Compound & Symmetry & Case & Theory & Result \\
\hline
(0 1 0)-oriented NiPtSi2 surface & #26 & 5.7 Å thick & LDA & average nearest-neighbor distance 2.285 Å; height difference between the highest and lowest nuclei in the film 4.459 Å; minimum distance between any two atoms 2.257 Å \\
(1 1 0)-oriented NaSi2N3 surface & #36 & 4.8 Å thick & GGA-PBEsol & average nearest-neighbor distance 1.807 Å; height difference between the highest and lowest nuclei in the film 4.100 Å; minimum distance between any two atoms 1.658 Å \\
(0 0 1)-oriented Cu surface & - & 14.3 Å thick & r²SCAN & average nearest-neighbor distance 2.509 Å; height difference between the highest and lowest nuclei in the film 12.42 Å; minimum distance between any two atoms 2.489 Å \\
(1 0 0)-oriented rutile-type RuO2 surface & - & 8.9 Å thick & GGA-PBEsol & average nearest-neighbor distance 1.912 Å; height difference between the highest and lowest nuclei in the film 8.640 Å; minimum distance between any two atoms 1.890 Å \\
(0 1 0)-oriented ottemannite Sn2S3 surface & - & 5.7 Å thick & GGA-PBEsol & average nearest-neighbor distance 2.439 Å; height difference between the highest and lowest nuclei in the film 6.186 Å; minimum distance between any two atoms 2.276 Å \\
(0 1 0)-oriented Zn2MgO3 surface & #44 & 19.4 Å thick & GGA-PBEsol & average nearest-neighbor distance 1.947 Å; height difference between the highest and lowest nuclei in the film 17.69 Å; minimum distance between any two atoms 1.853 Å \\
(0 1 0)-oriented ordered PtS0.5SeTe0.5 surface & #8 & 7.6 Å thick & GGA-PBE & average nearest-neighbor distance 2.453 Å; height difference between the highest and lowest nuclei in the film 6.182 Å; minimum distance between any two atoms 2.350 Å \\
Zn2PI & #160 & nanosheet, 2-layer-thick film & PBE+D3(BJ) & average nearest-neighbor distance 2.406 Å; z_max − z_min of the atomic positions 10.94 Å; mean interlayer spacing ⟨d⟩ 7.122 Å \\